HgZn4Se3STe (Pm) | HSE06 hybrid DFT (remark: doubtful: it includes the strain energy of another functional's geometry) | energy of mixing from HgZn4Se4Te and HgZn4S4Te in the R3m structure: 6.122 meV/atom